When In on the Al site (In_{Al}) (site 1 of 2) in D022 vanadium trialuminide (1 in 27) is calculated with PET-MAD-S 1.6 (machine-learned potential), the substitution energy is 1.36 eV.

When a (11-20)-oriented surface of rhombohedral ThPb (R-3m, rhombohedral) (8.7 Å film) is calculated with r²SCAN+SOC, the electronic density of states near the Fermi level (within about 0.2 eV) is 0.679 states/eV per atom.